{"compound": "the aqueous equilibrium [SiO(OH)3]⁻ + C2H4O2 ⇌ [Si(C2H3O2)(OH)4]⁻", "system": "ligand, in any protonation state: acetate", "method": "LC-ωPBE-D3(BJ)/SMD//B3LYP-D4 with no outer waters", "remark": "not checked against measurements, and ωB97M-V/SMD's mean absolute error on binding constants is 8.1 log units", "logarithmic equilibrium constant log K at 25 °C": 0.8}
{"compound": "Co(Me-amd)2 adsorbed on Co/Si-terminated CoSi(100)", "system": "Me-amd: N,N'-dimethylacetamidinate", "method": "detailed balance with unit sticking on optB88-vdW//rev-vdW-DF2", "remark": "the same calculation in rev-vdW-DF2 missed its lab check on binding energies", "log10 of the thermal desorption rate constant k_des in s⁻¹ at 200 °C": -27.4, "log10 of the thermal desorption rate constant k_des in s⁻¹ at 300 °C": -18.5, "log10 of the thermal desorption rate constant k_des in s⁻¹ at 400 °C": -12.3}
{"compound": "α-aluminium trifluoride", "system": "zirconium atom occupying an aluminum lattice site", "method": "r2SCAN with HSE06 band edges", "remark": "this method missed its lab check", "highest thermodynamically stable charge state [e]": 1, "minimum stable charge state [e]": -1}
{"compound": "freestanding (001)-oriented monoclinic ZrO2 (P21/c) thin film with a thickness of 6 cation layers", "system": "with 2 adsorbed HF per face in a 27 Å² surface unit cell", "method": "HSE06 on r2SCAN+rVV10 geometries", "remark": "not checked against measurements; sensitive to the arrangement of H; the k-mesh can miss a band edge", "average bulk-based EA of the two surfaces [eV]": 2.89}
{"compound": "Ti_5 on the (101) surface of α-cristobalite SiO2 bearing 4.9 F atoms per nm²", "system": "lowest-energy geometry found, no chemical reaction with the support", "method": "r2SCAN+rVV10", "remark": "this method missed its lab check; may include a change of the surface itself; rests on an intact structure that is metastable against reacting with the surface", "single-atom removal energy, referenced to an isolated adatom on the surface [eV]": 2.93}
{"compound": "amorphous In-Zn-O with In:Zn = 1:2", "system": "O atom (bonded to 4 Zn at 1.91 to 2.13 Å), defect-free, melt-quenched sample 2", "method": "HSE06 on r2SCAN geometries", "remark": "such values missed their lab check; a learned potential made the glass", "¹⁷O C_Q [MHz]": 3.31}
{"compound": "cubic BAs", "space_group": "F-43m", "system": "interstitial H, charge -1, no free-carrier scattering", "method": "r2SCAN + T-matrix and Boltzmann transport", "remark": "this method missed its lab check on dopants that give free carriers", "n_defect for a 10% reduction in κL at 300 K [cm⁻³]": 8.5e+17, "n_defect for a 50% reduction in κL at 300 K [cm⁻³]": 8.7e+18}
{"compound": "excess Li atom in a SiC:H dielectric with 42% H", "system": "electron chemical potential at midgap", "method": "DD-PBE0 on r2SCAN geometries", "remark": "not checked against measurements; the glass is a bond-switching model", "energetically favoured charge state [e]": 1}
{"compound": "cubic gallium monoarsenide (GaAs)", "space_group": "F-43m, cubic", "system": "Zr_Ga at the ESF on the (111) plane, charge q = +1, vs. the same site in the bulk on the polar fault's lower-energy side", "method": "r2SCAN (VASP)", "remark": "not checked against measurements; uncertain by about 0.005 eV from the potential step across the fault", "relative defect energy ΔE at a cubic (k) site 1.2 Å from the fault mid-plane towards the anion-polar face [eV]": -0.100, "segregation energy in a hexagonally stacked layer 2.0 Å from the fault centre towards the cation face [eV]": -0.088, "site energy at 4.5 Å from the fault center toward the anion face (hexagonal stacking) [eV]": -0.092, "E_site at d = 5.3 Å from the fault center (cation-face side, cubic layer) [eV]": -0.089, "E_site at d = 8.6 Å from the fault center (cation-face side, cubic layer) [eV]": -0.002}
{"compound": "aqueous conversion of [Zn(CH2N5)(OH)(H2O)2] (distorted tetrahedral, singlet, ligand bound by 1 ring N) to [Zn(CH3N5)(OH)2(H2O)] (tetrahedral, singlet, ligand bound by 1 ring N, protonated at ring N)", "system": "balanced by liquid water; ligand, in any protonation state: 5-aminotetrazolate", "method": "LC-ωPBE-D3(BJ)/SMD//B3LYP-D4 with no outer waters", "remark": "not checked against measurements", "ΔG°(25 °C) [kJ mol⁻¹]": 9.4}
{"compound": "dissociation of adsorbed BCl2 into adsorbed BCl and Cl on Ir(111)", "method": "harmonic transition-state theory on RPBE//rev-vdW-DF2", "base-10 logarithm of the forward reaction rate constant in s⁻¹ at 200 °C": 12.2, "base-10 logarithm of the forward reaction rate constant in s⁻¹ at 300 °C": 12.3, "base-10 logarithm of the forward reaction rate constant in s⁻¹ at 400 °C": 12.4, "log10(k_rev/s⁻¹) at 300 °C, per site at unit coverages": 6.3}
{"compound": "Ru (0001), bare", "system": "full inhibitor layer of methoxytrimethylsilane (bound by SiMe3(OMe) → SiC4H11O* + ½ H2), surface cell area 1.57 nm², 2.5 molecules nm⁻²", "method": "r2SCAN+rVV10", "remark": "a molecule has in effect broken", "Φ [eV]": 3.16}
{"compound": "ZrO2:Mn (6.25 cat%) in the monoclinic P21/c phase with compensating V_O on 3.12% of sites", "system": "zero pressure, one Zr30Mn2O62 SQS", "method": "r2SCAN+rVV10", "remark": "not checked against measurements", "minimum pseudocubic lattice parameter [Å]": 5.140, "intermediate pseudocubic lattice constant [Å]": 5.217, "longest pseudocubic axis [Å]": 5.300}
{"compound": "the gas-phase reaction Hf(CH3)2Cp2 + cyclo[OSiH2OSiH2OSiH2] → Hf(OSiH2OSiH2OSiH2(cyclo[CHCHCHCHCH]))(CH3)2Cp", "system": "second reactant: a molecular model of a siloxane ring of three Si; surface modeled: silica", "method": "transition-state theory with Eckart tunneling on r2SCAN-D4//ωB97X-D3(BJ)", "remark": "not checked against measurements; another of the model's groups binds in the highest saddle, which may lie too low", "log₁₀ of the rate coefficient in cm³ molecule⁻¹ s⁻¹ at 100 °C in the high-pressure limit": -37.9, "log₁₀ of the rate coefficient in cm³ molecule⁻¹ s⁻¹ at 200 °C in the high-pressure limit": -33.2, "log₁₀ of the rate coefficient in cm³ molecule⁻¹ s⁻¹ at 300 °C in the high-pressure limit": -30.1, "log₁₀ of the rate coefficient in cm³ molecule⁻¹ s⁻¹ at 400 °C in the high-pressure limit": -27.9}
{"compound": "one Zr atom on free-standing monolayer 1H-MoS2 with one S vacancy in the upper face", "system": "where it lands from above, in a periodic sheet of 80 atoms", "method": "r2SCAN+rVV10", "top filled electronic level, measured from the vacuum level on the side where the atom sits [eV]": -5.55, "lowest unoccupied molecular orbital (LUMO) energy with respect to the vacuum on the atom's side of the sheet [eV]": -4.04}
{"compound": "Mo(NH)(CO)2 on Mo/N-terminated β-Mo2N(001)", "method": "rev-vdW-DF2", "remark": "this method missed its lab check", "E_form (ref. Mo(s), CH4(g), H2O(g), NH3(g), H2(g)) [eV]": 2.12}
{"compound": "corundum (aluminum(III) oxide)", "system": "antimony atom occupying an aluminum lattice site, charge -3, spin 1/2, about C1 symmetry, nucleus: Sb with 3 O at 2.12 to 2.34 Å, part of the defect and with the most spin", "method": "DFT-HSE06", "remark": "this charge is never the stable one", "f-projected spin magnetization within the atom's PAW sphere [electrons]": 0.002}
{"compound": "bcc Mo(110) with one adsorbed C atom per cell", "system": "112 Å² surface cell", "method": "r2SCAN + Boltzmann transport", "remark": "this method missed its lab check", "diffusivity of surface scattering, 1 - p (0 if perfectly specular)": 0.388, "surface-scattering contribution to the resistivity–thickness product per surface, thick-film limit, averaged over current directions [μΩ cm nm]": 4.09, "excess resistivity × film thickness per surface, thick-film limit, for current flow along [001] [μΩ cm nm]": 5.07, "excess resistivity × film thickness per surface, thick-film limit, for current flow along [1-10] [μΩ cm nm]": 3.11, "diffuse scattering cross-section per defect, σ_diff [Å²]": 31.7, "increase in ρt over the clean surface, normalized to 1 defect per nm² [μΩ cm nm]": 3.34}
{"compound": "monoclinic Ga2O3 (β phase, C2/m) with a substitutional Al density of 6.3×10²⁰/cm³ (1.67% of the Ga lattice sites)", "system": "neutral dopant in a periodic supercell, site coordinated by 6 O, undoped r2SCAN lattice parameters, Cs site symmetry, without SOC", "method": "TASK on r2SCAN geometries", "remark": "not checked against measurements; another form is close in energy, and other methods may prefer it", "conduction band velocity normalized to the undoped band's at the level one electron per dopant would reach (corrected for the dopant array's band folding)": 0.99, "Bloch spectral weight of the unfolded CB where EF would lie if each dopant donated one electron [%]": 100, "Al contribution to the conduction band at the energy reached by filling it with one electron per dopant [%]": 0.2, "projected weight of the undoped conduction band on the atom to be replaced, at the level one electron per dopant would reach [%]": 0.9}
{"compound": "diamond cubic Si", "space_group": "Fd-3m", "system": "C on Si's site next to interstitial H, charge 0, C3v symmetry, local vibrational mode: the highest of 4, mainly a stretch of C-H", "method": "DFT-r2SCAN", "H→D isotope shift of the defect's harmonic vibrational frequency [cm⁻¹]": -676.0, "harmonic isotopic frequency ratio ω_H/ωD (D substituted for the H atom of the defect)": 1.362, "¹²C→¹³C isotope shift of the harmonic frequency for the defect's C atom [cm⁻¹]": -7.3}
{"compound": "polar orthorhombic (Pca21) ZrO2 with Y on 6.25% of the cation sites and compensating vacancies on 1.56% of the O sites", "system": "(001) thin film, in-plane biaxial strain 0%, one Zr30Y2O63 quasirandom supercell, homogeneous ferroelectric switching with the path passing through the tetragonal polymorph", "method": "HSE06 on r2SCAN+rVV10 geometries", "computed Eg (at the transition state) [eV]": 5.19}
{"compound": "amorphous multicomponent oxide with In, Ga and Zn cations in a mole ratio of 2:1:2", "system": "O atom (neighbours Zn at 1.97 Å (which has 4 O), In at 2.13 Å (6 O), Zn at 2.13 Å (4 O), In at 2.15 Å (5 O); 2.89 Å from the defect) at an O vacancy (charge +2; the missing O was bonded to 2 Ga and 1 Zn; nearest metals Zn at 2.1 Å, Ga at 2.3 Å, Ga at 2.8 Å, Zn at 3.1 Å and In at 3.1 Å), 1 eV broadening, energies calibrated against the measured ZnO peak", "method": "r2SCAN with half a core hole", "remark": "not checked against measurements; a learned potential made the glass", "σ_peak (O K-edge absorption, 1st of 2 peaks) [Mb]": 1.01, "absolute height of the 2nd of 2 peaks in the oxygen K-edge absorption spectrum [Mb]": 0.97}
{"compound": "substitutional Nb on one Si site 2.5 Å below the Si-terminated (112) surface of tetragonal MoSi2", "method": "r2SCAN+rVV10 on rescaled rev-vdW-DF2 geometries", "remark": "the same calculation in rev-vdW-DF2 missed its lab check on pure metals", "Nb-for-Si substitution energy vs. solid niobium and silicon [eV]": 1.34, "segregation energy E_seg with respect to the same type of site at a depth of 4.4 Å (negative if this site is favoured) [eV]": -0.33}
{"compound": "adsorbed SiN on Al-terminated Al3Ti(110)", "method": "RPBE//rev-vdW-DF2", "remark": "the same calculation in rev-vdW-DF2 missed its lab check", "formation energy relative to NH3(g), SiH4(g) and H2(g) [eV]": -0.10}